Calculated properties

We ran DFT (r2SCAN) on monoclinic SnHfSr₃BaO₇S [C2/m, no. 12] and found that its V/N is 16 Å^3/atom.
When GaAl6Sb7 [I-4m2] is calculated with r2SCAN+rVV10, the calculated smallest direct gap is 1.25 eV.
We ran DFT (r2SCAN) on orthorhombic lithium imide [Pnma, no. 62] and found that its calculated band-gap energy is 2.8 eV.
We ran r2SCAN+rVV10 on the (010) surface of W3SeS5 [Cc] and found that its specific surface energy is 2.1 J/m².
When monoclinic CoRb₂Te₃O₁₂ [C2/m, no. 12] is calculated with r2SCAN+U, the max. atomic moment is 0.95 Bohr magnetons, the μ0M is 0.00 T and the energy change from FM to the most stable non-FM ordering is -1 meV per magnetic atom.
We ran the study of doping limits (r2SCAN+rVV10, against HSE06's band edges) on orthorhombic AlIn₈As₉ [Cmc2₁, no. 36] and found that its Fermi-level limit for hole doping, measured upward from the top of the valence band is -0.65 eV and its n-type Fermi-level pinning position below the conduction band edge is -0.93 eV.
When hydrogen in an interstitial position in trigonal GeSiO₄ [P3₁21, no. 152] is calculated with the study of a defect (r2SCAN, against HSE06's band edges), the defect formation energy at mid-gap under the most favorable growth conditions is 1.00 eV.
We ran hybrid DFT (HSE06) on monoclinic silicon disulfide [C2/c, no. 15] and found that its calculated smallest direct gap is 4.37 eV.
We ran DFT (r2SCAN) on Hf6BiTe [P4/mmm] and found that its modulus of rigidity (G) is 43 GPa and its Young's modulus is 114 GPa.
We ran DFT (r2SCAN) on the (110) orthorhombic strontium hafnate surface [Pnma, no. 62] and found that its specific surface energy is 1.3 J/m².
We ran DFT (r2SCAN) on orthorhombic GaCoSc₂ [Amm2, no. 38] and found that its E_form is -0.4 eV per atom.
When monoclinic MoWO₆ [Pc, no. 7] is calculated with hybrid DFT (HSE06), the calculated smallest direct gap is 3.08 eV.
We ran DFT (r2SCAN) on orthorhombic dicalcium aluminate [Pmna, no. 53] and found that its calculated band-gap energy is 1.7 eV.
We ran DFT (r2SCAN) on the (101) surface of Sr2NiSi2 [C2/m] (no spin) and found that its workfunction is 3.0 eV.
We ran PET-MAD on cubic NbSrO₃ (temperature: 1600) and found that its thermal expansion anisotropy (α_max − α_min along the cell axes) from 300 K to 1600 K in MD with a universal potential is 0.0 10⁻⁶/K.
We ran DFT (r2SCAN) on trigonal NbNa₂F₆ [P3̄1m, no. 162] and found that its B0 is 48 GPa.
When orthorhombic Ga₅InPt₆ [Pmmn, no. 59] is calculated with DFT (r2SCAN), the calculated band-gap energy is 0.0 eV.
We ran r2SCAN+U on trigonal W₄Mn₂K₃Cs₉O₂₄ [P3̄m1, no. 164] and found that its V/N is 21 Å^3/atom.
When monoclinic Ta₂Ti₂₄O₅₃ [C2, no. 5] is calculated with r2SCAN+U, the modulus of rigidity (G) is 60 GPa and the Young's modulus is 165 GPa.
We ran DFT (r2SCAN) on the (101̄0) GaTi₂C MAX phase surface [P6₃/mmc, no. 194] and found that its workfunction is 4.0 eV.
We ran HSE06+D3 on trigonal selenium monosulfide [P3₂21, no. 154] and found that its V/N is 25 Å^3/atom.
When orthorhombic Cd₂Ca₅SrO₈ [Cmmm, no. 65] (carriers: electrons) is calculated with HSE06 with spin-orbit coupling where it matters, over all directions, the average electron effective mass is 0.36 m₀.
We ran DFT (r2SCAN) on tetragonal HfLa₂N₃ [P4/nmm, no. 129] and found that its V/N is 17 Å^3/atom.
When Mo3N5 [Cmcm] is calculated with r2SCAN+rVV10, the E_form is -0.3 eV per atom.